CsNaCd2P2 [P4mm, #99]; vdW-DF2; volume 30.6 Å³ per atom
C5H6N2S5 [P-1, #2]; rVV10 (remark: without LO-TO splitting); highest zone-center phonon 3223 cm⁻¹